Simulation summary

With r2SCAN+rVV10, we obtain for a (001)-oriented ferroelectric Hf0.5Zr0.5O2 film (Pca2_1) sandwiched between short-circuited TaN(001) electrodes (NaCl-type TaN strained onto a cation-ordered film of 8 cation planes, sharp-interface monodomain model, polarization relative to the cubic CaF₂-type structure) (remark: not checked against measurements; the electrode is strained by up to 6.9%) a zero-field Pz of the mid-film structure (cubic fluorite reference) of 50.1 μC/cm², a displacement field D in the middle of the film of 49.2 μC/cm² and a through-thickness strain in the middle of the film relative to bulk strained to the same in-plane lattice of 0.2 %. Calculations on the band of the symmetric Si-C stretch of CH3 bonded to Si (mixed with the motion of the slab's own bonds; 4 modes per cell) on SiO2(101) (α-cristobalite) terminated by 2.4 OH and 2.4 trimethylsilyloxy groups per nm² (cell area 1.6 nm²) with r2SCAN+rVV10 (remark: not checked against measurements; one of several forms of this termination; less sure, as it couples to atoms that were held) yield a surface-normal component of the infrared intensity per cell of 18 km/mol. With DD-r2SCAN, we obtain for a vacant Si site (Va_Si) in zircon-type HfSiO4 (spin-polarized, total moment 1 μB at charge state -3 and 0 μB at charge state -4, not the lowest-energy structure but a metastable one at charge state -3) (remark: one charge is never the lowest (negative U); an unsure charge correction; such values missed their lab check) a relaxation energy in charge state -3, from the equilibrium geometry of charge state -4 of 1.21 eV, a Huang–Rhys factor in charge state -3, starting from the geometry of charge state -4 of 35, an effective phonon energy ħΩ in charge state -3, along the -3/-4 configuration coordinate of 28 meV, a relaxation energy in charge state -4, from the equilibrium geometry of charge state -3 of 1.54 eV, a Huang–Rhys factor in charge state -4, starting from the geometry of charge state -3 of 42 and an effective phonon energy ħΩ in charge state -4, along the -3/-4 configuration coordinate of 32 meV. Calculations on MoO2Cl2 adsorbed on Si(100)-(2×1), with one Cl on each dimer atom (coverage 0.85 per nm², intact) with CCSD(T)-corrected RPA+rSE//r2SCAN+rVV10 (remark: not checked against measurements; at best metastable, as a reacted form is lower in r2SCAN+rVV10) yield an adsorption energy (negative if bound) of -0.33 eV. With transition-state theory on r2SCAN+rVV10, we obtain for the reaction Hf(NMe2)4 → HfC8H24N4(H)* (in which the surface's O-H bond parts, with what it took from the surface in brackets; Hf(NMe2)4 = tetrakis(dimethylamido)hafnium) at a full inhibitor layer of 1,2,4-triazole (bound by triazole + OH* → C2H2N3* + H2O; 4.2 per nm²) on amorphous HfO2 with 6.7 OH per 100 Å² of surface (A = 1.19 nm², P = 10 Pa) (remark: not checked against measurements; one patch of a glass that a learned potential made; the product can fall back, so it assumes a further step that takes 1 s; with estimated vibrations) a log10 of the net rate per site in s⁻¹ at 150 °C, for this reaction in the absence of competing ones of 1.8, a log10 of the net rate per site in s⁻¹ at 250 °C, for this reaction in the absence of competing ones of -2.5 and a log10 of the net rate per site in s⁻¹ at 350 °C, for this reaction in the absence of competing ones of -5.4. Calculations on polar orthorhombic (Pca21) HfO2 with Si on 6.25% of the cation sites (stress-free, one quasi-random Hf30Si2O64 cell, single domain, axis 1 the long one and 3 along the polarization as counted from fluorite) with DFT (LDA) (remark: not checked against measurements; uncertain, as one strain is very soft) yield a piezoelectric coefficient d33 of -2.8 pm/V, a piezoelectric coefficient d31 of -4.2 pm/V, a piezoelectric coefficient d32 of -1.4 pm/V, a piezoelectric coefficient d15 of -7.0 pm/V and a piezoelectric coefficient d24 of 12.6 pm/V. With DD-PBE0 on HSE06 geometries, we obtain for C in an interstitial position (C_i) in zincblende SiGe (chemically ordered alloy, defect charge -1, total spin 1/2, approximate point group Cs) an integrated spin density summed over all C sites of 0.02 electrons, an integrated spin density summed over all Ge sites of 0.66 electrons and an integrated spin density summed over all Si sites of 0.32 electrons. With optB88-vdW//rev-vdW-DF2, we obtain for the reaction N2H4* → 2 NH2* on Mo(110) precovered with 1.7 PhEt per nm² (1.75 nm² cell, PhEt: ethylbenzene) (remark: the same calculation in rev-vdW-DF2 missed its lab check on clean surfaces' barriers; the search may have missed a lower arrangement of the layer) a barrier height from the adsorbed reactant to the transition state of 0.26 eV and a reverse barrier referenced to the products adsorbed separately of 3.15 eV. With r2SCAN + T-matrix and Boltzmann transport, we obtain for Ga-site Be (Be_Ga) in ZnInGaO4 (zinc indium gallium oxide) (space group R3m) (modeled as ordered, net charge -1 per defect, ignoring phonon scattering by free carriers, mean over all directions) (remark: this method missed its lab check on dopants that give free carriers; the defect's scattering is probably a little low; the real, disordered material conducts heat much less well) a defect concentration for a 10% reduction in lattice thermal conductivity at 300 K of 5.9e+19 cm^-3. Calculations on a Zn atom (neighbours O at 1.97, 1.98, 1.98 and 2.01 Å; H at 1.72 Å; nearest metal Zn at 2.80 Å; 1.72 Å from the defect) at interstitial H (charge 0; as H on metal; nearest metals Zn at 1.7 Å, In at 2.3 Å, Zn at 2.4 Å, Zn at 2.6 Å and In at 3.2 Å) in a-InZnO (In:Zn = 2:1) with HSE06 on r2SCAN geometries (remark: a learned potential made the glass; the structure isn't a minimum in HSE06; the isotropic part lacks core polarization; this form is never the stable one in HSE06) yield an isotropic HFCC of ⁶⁷Zn of -63.4 MHz, a ⁶⁷Zn hyperfine coupling Axx (smallest-magnitude principal value) of -42.0 MHz, a ⁶⁷Zn hyperfine coupling Ayy (intermediate-magnitude principal value) of -68.3 MHz and a principal ⁶⁷Zn HFCC (largest in magnitude) of -79.8 MHz. With RPBE on rescaled rev-vdW-DF2 geometries, we obtain for I-doped Nb(110) (one substitutional dopant, site 2.2 Å below the surface) (remark: the same calculation in rev-vdW-DF2 missed its lab check on pure metals) a formation energy of substitutional I on the Nb site relative to HI(g) − 1/2 H2(g) and Nb(s) of 2.26 eV and an E_seg (vs. equivalent site 4.6 Å deep, negative when this site is preferred) of 0.61 eV. With transition-state theory on rev-vdW-DF2//r2SCAN+rVV10, we obtain for the reaction Hf(MeCp)2Me(OMe) → C14H19HfO* + H* (by C-H scission; Hf(MeCp)2Me(OMe) = methoxo(methyl)bis(methylcyclopentadienyl)hafnium) at a full inhibitor layer of acetic acid (bound by AcOH → C2H3O2* + ½ H2; 7.6 per nm²), less one molecule per cell, on clean (0001) surface of ruthenium (A = 1.57 nm², P = 10 Pa) (remark: not checked against measurements; a product has no bond to the surface, and might desorb; with estimated vibrations) a log10 kr (reverse reaction, kr in s⁻¹) at 250 °C of 4.6.